First-principles data

Formula, Case, Theory, Remark, Result
phosphosilicate glass with one P to eight Si (modelled as Si32P4O74), "reaction Si-O + H2S → Si-SH + H-O of one molecule with one Si-O bond, at one 1.62 Å bond picked for a low transition state, with the attacked Si bonded to 4 O, and the leaving O to 2 Si at an angle of 132° to the bond", r2SCAN+rVV10, "barely checked against measurements; the glass is a bond-switching model; probably about 0.2 eV too low, to judge by coupled cluster on molecules", transition state energy E_TS (referenced to the free gas and pristine glass) 1.15 eV; E_TS − E(lowest state of the molecule beside the bond) 1.38 eV
InGaZnO4 (amorphous), "reaction Ga-O + H2O → Ga-OH + H-O of one molecule with one Ga-O bond, scission of one typical 1.84 Å bond, first shell of attacked Ga: 4 O, of departing O: 2 Ga + 1 Zn, O-centered angles involving this bond 115° and 122°", r2SCAN on r2SCAN+rVV10 geometries, "barely checked against measurements; a learned potential made the glass; other bonds change too; probably about 0.2 eV too low, to judge by coupled cluster on molecules; the search is unsure in glasses with a metal; the attacked bond doesn't fully break; a higher saddle may lie on the way", transition state energy E_TS (referenced to the free gas and pristine glass) 1.77 eV
BPSG dielectric containing three boron and two phosphorus atoms per 14 silicon atoms (represented by Si28B6P4O75), "reaction Si-O + H2S → Si-SH + H-O of one molecule with one Si-O bond, site selected as typical, Si–O distance 1.61 Å, first shell of 4 O for the attacked Si and 2 Si for the leaving O, Si–O–Si = 150°", r2SCAN+rVV10, "barely checked against measurements; the glass is a bond-switching model; probably about 0.2 eV too low, to judge by coupled cluster on molecules", transition state energy E_TS (referenced to the free gas and pristine glass) 2.19 eV; E_TS − E(lowest state of the molecule beside the bond) 2.54 eV
hydroxylated anatase TiO2(001) with 4.7×10¹⁴ cm⁻² terminal OH groups, "reaction O-H* + TiCp(NMe2)3 → O-Ti(NMe2)3* + CpH (first ligand exchange), 1.28 nm² surface cell", rev-vdW-DF2//r2SCAN+rVV10, r2SCAN+rVV10 missed its lab check on barriers; a barrierless path may exist; a lower path may exist, E_TS relative to separated reactants 0.35 eV
"Si3N4 (amorphous, surface NH2: 4.3 nm⁻², surface NH: 4.3 nm⁻²)", "etch step (*N)2(*NH)Si(NH2) + HCl(g) → (*N)2(*NH)SiCl + NH3(g) (HCl replacing NH2), initial d(Si-N) = 1.71, 1.71, 1.81, 1.85 Å at the reacting Si, 1.71 Å bond broken, cell area 1.16 nm²", RPBE//r2SCAN+rVV10, "r2SCAN+rVV10 missed its lab check on barriers; a higher saddle may lie on the way; its edge-sharing tetrahedra may be unusually reactive; one patch of a glass that a learned potential made; one site of one small amorphous model; the saddle covers only a later part of the step; the surface is metastable, as it has a lower form", TS energy relative to isolated reactants 0.98 eV
organosilicate glass (SiCOH) with one methyl group to three Si (modelled as Si30C10O55H30), "reaction Si-CH3 + H2S → Si-SH + CH4 of one molecule with one Si-CH3 bond, at one 1.83 Å bond picked as typical, with the attacked Si bonded to 3 O and 1 C, and the leaving C to 3 H and 1 Si at angles of 110°, 111° and 112° to the bond", rev-vdW-DF2 on r2SCAN+rVV10 geometries, "barely checked against measurements; the glass is a bond-switching model; probably about 0.2 eV too low, to judge by coupled cluster on molecules", transition state energy E_TS (referenced to the free gas and pristine glass) 2.35 eV; E_TS − E(lowest state of the molecule beside the bond) 2.79 eV
borosilicate glass with an atomic ratio B:Si = 4:15 (modeled as Si30B8O72), "reaction B-O + HCl → B-Cl + H-O of one molecule with one B-O bond, attack at the B of one BO3 unit, 1.37 Å bond picked for low final-state energy, leaving O shared by 2 B with a bridging angle of 130°", PBE0-D3(BJ) on r2SCAN+rVV10 geometries, "barely checked against measurements; the glass is a bond-switching model; probably about 0.2 eV too low, to judge by coupled cluster on molecules", transition state energy E_TS (referenced to the free gas and pristine glass) 0.61 eV; E_TS − E(lowest state of the molecule beside the bond) 1.04 eV
"Si0.5Ge0.5(100)-(2×1), with one Cl on each dimer atom", "etch step (*Ge)SiCl3 + Cl(g) → *Ge• + SiCl4(g) (Cl• breaking the last Si-Ge back bond, from the Si side; once the site has reacted with 2 Cl2), at a site where one Si atom starts bonded to Cl at 2.07, Cl at 2.07, Cl at 2.09, Cl at 2.68, Ge at 2.55 Å, 1.22 nm² cell", HSE06-D3(BJ)//r2SCAN+rVV10 with a ωB97M-V cluster correction, r2SCAN+rVV10 missed its lab check on barriers; includes the strain of a crowded layer; one random arrangement of the alloy; semilocal DFT tends to lower or remove radicals' barriers; without the halogen atom's spin-orbit coupling, transition state energy with respect to the separated reactants 0.43 eV
Si(100)-(2×1):Cl with one Cl on each dimer atom, "etch step (*Si)2SiCl2 + Br(g) → (*Si)SiBrCl2 + *Si• (Br• breaking the Si-Si back bond; once the site has reacted with 1 Cl2), 1.18 nm² surface cell", HSE06-D3(BJ)//r2SCAN+rVV10 with a ωB97M-V cluster correction, r2SCAN+rVV10 missed its lab check on barriers; includes the strain of a crowded layer; semilocal DFT tends to lower or remove radicals' barriers; the path was followed in a higher electronic state; without the halogen atom's spin-orbit coupling, transition state energy with respect to the separated reactants 0.05 eV
hydrogenated amorphous silicon carbon nitride (SiCN:H) with 21 at.% H (model composition Si46N32C26H28), "reaction Si-N + H2 → Si-H + H-N of one molecule with one Si-N bond, a single 1.74 Å bond taken as typical, Si under attack has 2 Si–N and 2 Si–C bonds, leaving N bridges 3 Si with angles of 90° and 129° to the attacked bond", PBE0-D3(BJ) on r2SCAN+rVV10 geometries, "barely checked against measurements; the glass is a bond-switching model; other bonds change too; this glass's gap and easiest reactions may be those of defects; probably about 0.2 eV too low, to judge by coupled cluster on molecules; the highest of 2 saddles; the attacked bond doesn't fully break", transition state energy E_TS (referenced to the free gas and pristine glass) 2.30 eV; E_TS − E(lowest state of the molecule beside the bond) 0.95 eV
amorphous GeSe, "reaction Ge-Se + HCl → Ge-Cl + H-Se of one molecule with one Ge-Se bond, lowest found in a search over such bonds", rev-vdW-DF2 on r2SCAN+rVV10 geometries, "barely checked against measurements; a learned potential made the glass; probably about 0.2 eV too low, to judge by coupled cluster on molecules; the molecule may have easier ways to react; the attacked bond doesn't fully break", transition state energy E_TS (referenced to the free gas and pristine glass) 0.13 eV
Hf2Si2O5N2 (amorphous), "reaction Si-O + HBr → Si-Br + H-O of one molecule with one Si-O bond, min. found across such bonds", rev-vdW-DF2 on r2SCAN+rVV10 geometries, "barely checked against measurements; a learned potential made the glass; probably about 0.2 eV too low, to judge by coupled cluster on molecules; the search is unsure in glasses with a metal; the molecule may have easier ways to react; the attacked bond doesn't fully break", transition state energy E_TS (referenced to the free gas and pristine glass) 0.99 eV
amorphous ZrSiO4, "reaction Si-O + H2 → Si-H + H-O of one molecule with one Si-O bond, at one 1.61 Å bond picked for a low transition state, with the attacked Si bonded to 4 O, and the leaving O to 1 Si and 1 Zr at an angle of 126° to the bond", PBE0-D3(BJ) on r2SCAN+rVV10 geometries, "barely checked against measurements; a learned potential made the glass; other bonds change too; probably about 0.2 eV too low, to judge by coupled cluster on molecules; the search is unsure in glasses with a metal; the attacked bond doesn't fully break", transition state energy E_TS (referenced to the free gas and pristine glass) 1.28 eV; E_TS − E(lowest state of the molecule beside the bond) 1.35 eV
LaAlO3 (amorphous), "reaction Al-O + H2O → Al-OH + H-O of one molecule with one Al-O bond, one reaction site chosen for a low transition state: 1.71 Å bond, attacked Al 4-fold coordinated by O, leaving O linked to 1 Al and 2 La, making angles of 128° and 130° with the bond", rev-vdW-DF2 on r2SCAN+rVV10 geometries, "barely checked against measurements; a learned potential made the glass; other bonds change too; probably about 0.2 eV too low, to judge by coupled cluster on molecules; the search is unsure in glasses with a metal; the attacked bond doesn't fully break; includes a lasting rearrangement of the glass", transition state energy E_TS (referenced to the free gas and pristine glass) 0.23 eV
Y2Si2O7 (amorphous), "reaction Si-O + HF → Si-F + H-O of one molecule with one Si-O bond, one reaction site chosen for a low transition state: 1.57 Å bond, attacked Si 4-fold coordinated by O, leaving O linked to 1 Si and 2 Y, making angles of 125° and 140° with the bond", r2SCAN on r2SCAN+rVV10 geometries, "barely checked against measurements; a learned potential made the glass; other bonds change too; probably about 0.2 eV too low, to judge by coupled cluster on molecules; the search is unsure in glasses with a metal; the highest of 2 saddles; the attacked bond doesn't fully break", transition state energy E_TS (referenced to the free gas and pristine glass) 0.15 eV
Ta3N5 (amorphous), "reaction Ta-N + NH3 → Ta-NH2 + H-N of one molecule with one Ta-N bond, for cleavage of one 2.2 Å bond chosen for its low transition- and final-state energies, with attack on Ta bound to 6 N and the leaving N bridging 3 Ta at 94° and 172° to the cleaved bond", PBE0-D3(BJ) on r2SCAN+rVV10 geometries, "barely checked against measurements; a learned potential made the glass; other bonds change too; probably about 0.2 eV too low, to judge by coupled cluster on molecules; the search is unsure in glasses with a metal; the attacked bond doesn't fully break", transition state energy E_TS (referenced to the free gas and pristine glass) 0.29 eV
"SiOₓ (amorphous, x = 1.75, cell formula Si40O70)", "reaction Si-O + HCl → Si-Cl + H-O of one molecule with one Si-O bond, at one 1.64 Å bond picked for a low product, with the attacked Si bonded to 3 O and 1 Si, and the leaving O to 2 Si at an angle of 139° to the bond", r2SCAN+rVV10, "barely checked against measurements; the glass is a bond-switching model; probably about 0.2 eV too low, to judge by coupled cluster on molecules", transition state energy E_TS (referenced to the free gas and pristine glass) 1.11 eV; E_TS − E(lowest state of the molecule beside the bond) 0.49 eV
"a-Si2N2O with coverages of 1.7 nm⁻² for NH2, 3.4 nm⁻² for OH and 3.4 nm⁻² for NH", "etch step (*N)(*O)2SiF + HF(g) + NH3(g) → (*N)(*O)SiF2 + *OH + NH3(g) (HF breaking the Si-O back bond, with NH3 as the proton's relay), at the reacting Si, whose initial neighbours F, O, O and N sit at 1.59, 1.62, 1.62 and 1.70 Å, with cleavage of the 1.62 Å bond, lateral cell area 1.18 nm²", HSE06-D3(BJ)//r2SCAN+rVV10, "r2SCAN+rVV10 missed its lab check on barriers; a higher saddle may lie on the way; its edge-sharing tetrahedra may be unusually reactive; one patch of a glass that a learned potential made; one site of one small amorphous model; the saddle covers only a later part of the step; the surface is metastable, as it has a lower form", TS energy relative to isolated reactants -0.85 eV
La2Si2O7 (amorphous), "reaction Si-O + NH3 → Si-NH2 + H-O of one molecule with one Si-O bond, min. found across such bonds", r2SCAN+rVV10, "barely checked against measurements; a learned potential made the glass; probably about 0.2 eV too low, to judge by coupled cluster on molecules; the search is unsure in glasses with a metal; includes a lasting rearrangement of the glass", transition state energy E_TS (referenced to the free gas and pristine glass) 0.39 eV
La2O3 (amorphous), "reaction La-O + H2O → La-OH + H-O of one molecule with one La-O bond, min. found across such bonds", r2SCAN+rVV10, "barely checked against measurements; a learned potential made the glass; probably about 0.2 eV too low, to judge by coupled cluster on molecules; the search is unsure in glasses with a metal; the molecule may have easier ways to react; the attacked bond doesn't fully break", transition state energy E_TS (referenced to the free gas and pristine glass) -1.46 eV
"hydroxylated rutile SnO2(110), with 4.7 terminal OH and 4.7 bridging OH per nm²", "etch step *Sn + *OH + HBr(g) → *Sn-Br + H2O(g) (HBr turning OH into H2O), 1.29 nm² cell", HSE06-D3(BJ)//r2SCAN+rVV10, not checked against measurements; a higher saddle may lie on the way; a lower path may exist; sensitive to the slab's thickness; the saddle covers only a later part of the step, TS energy relative to isolated reactants -0.11 eV
amorphous SiO2 structure of typical density obtained via bond-switching moves, "reaction Si-O + HBr → Si-Br + H-O of one molecule with one Si-O bond, for one 1.62 Å Si–O bond chosen for its low-energy transition state, attacked Si coordinated by 4 O, leaving O by 2 Si, Si–O–Si angle 122°", rev-vdW-DF2 on r2SCAN+rVV10 geometries, "barely checked against measurements; the glass is a bond-switching model; probably about 0.2 eV too low, to judge by coupled cluster on molecules; the attacked bond doesn't fully break", transition state energy E_TS (referenced to the free gas and pristine glass) 0.68 eV; E_TS − E(lowest state of the molecule beside the bond) 0.39 eV
MgSiO3 (amorphous), "reaction Mg-O + H2 → Mg-H + H-O of one molecule with one Mg-O bond, for one 1.99 Å Mg–O linkage taken as typical, its attacked Mg having 5 bonds to O and its outgoing O having 1 to Si and 2 to Mg, at 121° and 145° to the linkage", r2SCAN+rVV10, "barely checked against measurements; a learned potential made the glass; other bonds change too; probably about 0.2 eV too low, to judge by coupled cluster on molecules; the search is unsure in glasses with a metal; the attacked bond doesn't fully break; a higher saddle may lie on the way", transition state energy E_TS (referenced to the free gas and pristine glass) 2.00 eV; E_TS − E(lowest state of the molecule beside the bond) 1.79 eV
HfAl2O5 (amorphous), "reaction Hf-O + H2 → Hf-H + H-O of one molecule with one Hf-O bond, d(Hf–O) = 2.07 Å, bond selected for a low-lying product, attacked Hf 7-fold coordinated by O, leaving O bonded to 2 Al and 1 Hf, angles 103°, 104° to the bond", r2SCAN+rVV10, "barely checked against measurements; a learned potential made the glass; probably about 0.2 eV too low, to judge by coupled cluster on molecules; the search is unsure in glasses with a metal; the attacked bond doesn't fully break; a higher saddle may lie on the way", transition state energy E_TS (referenced to the free gas and pristine glass) 1.58 eV; E_TS − E(lowest state of the molecule beside the bond) 1.04 eV
Na2Si2O5 (amorphous), "reaction Na-O + NH3 → Na-NH2 + H-O of one molecule with one Na-O bond, selected Na–O bond, r = 2.2 Å, low TS and product energy, Na (attacked) bound to 3 O, O (leaving) bound to 1 Si and 2 Na at 87° and 145° to the bond", r2SCAN on r2SCAN+rVV10 geometries, "barely checked against measurements; a learned potential made the glass; other bonds change too; probably about 0.2 eV too low, to judge by coupled cluster on molecules; the search is unsure in glasses with a metal; includes a lasting rearrangement of the glass", transition state energy E_TS (referenced to the free gas and pristine glass) 0.57 eV
non-crystalline silicon oxycarbide containing 9 atom % C but no H (simulation cell Si42C10O64), "reaction Si-C + HBr → Si-Br + H-C of one molecule with one Si-C bond, at one 1.97 Å Si–C bond picked for a low product, with the attacked Si bonded to 3 O and 1 C, and the leaving C to 4 Si at 100°, 110° and 111° to the bond", PBE0-D3(BJ) on r2SCAN+rVV10 geometries, "barely checked against measurements; the glass is a bond-switching model; other bonds change too; probably about 0.2 eV too low, to judge by coupled cluster on molecules; the highest of 2 saddles; a higher saddle may lie on the way", transition state energy E_TS (referenced to the free gas and pristine glass) 1.31 eV; E_TS − E(lowest state of the molecule beside the bond) 1.79 eV
Al3O3N (amorphous), "reaction Al-N + H2 → Al-H + H-N of one molecule with one Al-N bond, at one 1.93 Å Al–N bond picked for a low product, with the attacked Al bonded to 2 O and 2 N, and the leaving N to 4 Al at 100°, 107° and 107° to the bond", PBE0-D3(BJ) on r2SCAN+rVV10 geometries, "barely checked against measurements; a learned potential made the glass; other bonds change too; probably about 0.2 eV too low, to judge by coupled cluster on molecules; the search is unsure in glasses with a metal", transition state energy E_TS (referenced to the free gas and pristine glass) 2.33 eV; E_TS − E(lowest state of the molecule beside the bond) 1.16 eV
amorphous SiOCN with 11 at.% H (Si40O40N18C10H14 model), "reaction Si-O + HCl → Si-Cl + H-O of one molecule with one Si-O bond, site selected as typical, Si–O distance 1.62 Å, first shell of 3 O and 1 N for the attacked Si and 2 Si for the leaving O, Si–O–Si = 120°", r2SCAN on r2SCAN+rVV10 geometries, "barely checked against measurements; the glass is a bond-switching model; probably about 0.2 eV too low, to judge by coupled cluster on molecules; the attacked bond doesn't fully break; a higher saddle may lie on the way", transition state energy E_TS (referenced to the free gas and pristine glass) 2.12 eV; E_TS − E(lowest state of the molecule beside the bond) 2.06 eV
GeSe2 (amorphous), "reaction Ge-Se + HCl → Ge-Cl + H-Se of one molecule with one Ge-Se bond, min. found across such bonds", r2SCAN on r2SCAN+rVV10 geometries, "barely checked against measurements; a learned potential made the glass; probably about 0.2 eV too low, to judge by coupled cluster on molecules", transition state energy E_TS (referenced to the free gas and pristine glass) 0.52 eV
Ge(111) covered by 1 ML H (one per top Ge atom), "etch step (*Ge)GeI3 + I(g) → *Ge• + GeI4(g) (I• breaking the last Ge-Ge back bond), 1.25 nm² surface cell", RPBE//r2SCAN+rVV10, r2SCAN+rVV10 missed its lab check on barriers; a barrierless path may exist; other bonds change too; semilocal DFT tends to lower or remove radicals' barriers; without the halogen atom's spin-orbit coupling, transition state energy with respect to the separated reactants 0.50 eV
Si40C44H60 model of a-SiC:H at 42 at% H, "reaction Si-C + HCl → Si-Cl + H-C of one molecule with one Si-C bond, at a representative 1.88 Å Si–C bond, with the attacked Si coordinated by 4 C, and the leaving C by 2 H and 2 Si at 107°, 108° and 111° to that bond", r2SCAN+rVV10, "barely checked against measurements; the glass is a bond-switching model; probably about 0.2 eV too low, to judge by coupled cluster on molecules", transition state energy E_TS (referenced to the free gas and pristine glass) 2.04 eV; E_TS − E(lowest state of the molecule beside the bond) 2.38 eV
F-covered bixbyite In2O3(111) with 3.4 F atoms per nm², "ligand transfer F* + Al(CH3)3 → CH3* + AlF(CH3)2, which hands CH3 to a top In atom (originally bonded to 3 O and 3 F; already with 1 CH3 in place of as many F), 1.78 nm² surface cell", ωB97M-V//r2SCAN+rVV10, r2SCAN+rVV10 missed its lab check on barriers; a higher saddle may lie on the way; other bonds change too; the barrier may be largely the molecule's release from another site, transition state energy with respect to the separated reactants -0.36 eV; energy barrier of the back reaction from the adsorbed products 2.36 eV